DFT results

[r2SCAN] Hf2Ir3Ru3Sc3Zr (No. 44), -2.25% (010) biaxial strain: first-shell Sc bond distance (max.) = 2.821 Å, (010) out-of-plane strain = 1.865 %